The (113) surface of Co4Be3Ge (P4/mmm) (no spin) was studied in r2SCAN+rVV10, where its surface energy equals 3.13 J/m^2.
Within r2SCAN, the (101) surface of Al2CTe (I-42d) is found to have a surface energy of 1.00 J/m^2.
A (101)-oriented surface of calcium lead oxide Ca2PbO4 (Pbam, no. 55) was studied in r2SCAN, where its surface energy equals 1.05 J/m^2.
Within r2SCAN, the (101) In2TeS2 surface (I41md, no. 109) is found to have a surface energy of 0.44 J/m^2.